Computed values

Within perturbation theory (r2SCAN), Li2HgSnTe4 in I-42m is found to have a high-frequency dielectric constant ε<sub>∞</sub> used in the AMSET calculation of 8.2.
Within perturbation theory (r2SCAN), K<sub>3</sub>Se<sub>2</sub>S in P-62m, no. 189 is found to have a high-frequency dielectric constant ε<sub>∞</sub> used in the AMSET calculation of 3.2.